rhombohedral Nb₃N₂(101̄1) (space group R3̄c), slab thickness = 8.7 Å by PBEsol -> work function Φ 3.4 eV
cubic ordered Mg₀.₂₅Cd₀.₇₅S (space group P4̄3m) by PBEsol0 -> Debye temperature (elastic) 246.7 K